* Pb2Sn2MgCdSe6 [C2]: mBEEF (remark: doubtful: it includes the strain energy of another functional's geometry) PbSnCdSe3–PbSnMgSe3 mixing energy (Imm2 endmembers as reference) -2.111 meV/atom